First-principles data

| Formula | Case | Functional | Remark | X-ray absorption onset E_onset at the O K edge (0.25 Mb criterion) [eV] | O K-edge XAS centroid (528–548 eV) [eV] | Energy of the 1st of 3 peaks in the oxygen K-edge X-ray absorption spectrum [eV] | Energy of the 2nd of 3 peaks in the O K-edge XANES [eV] | Oxygen K-edge NEXAFS peak position (3rd peak out of 3) [eV] |
|---|---|---|---|---|---|---|---|---|
| a-InGaZnO4 model prepared by cooling at 3 K/ps | O atom (neighbours Ga at 1.86 Å (which has 4 O), Zn at 1.94 Å (4 O), In at 2.09 Å (5 O)), non-defective cell, melt-quench realization 1, spectrum broadened by 1 eV, photon energies calibrated using the experimental ZnO peak | LAK with a full core hole on r2SCAN geometries | such values missed their lab check; a learned potential made the glass | 531.81 | 538.48 | 533.4 | 537.5 | 543.4 |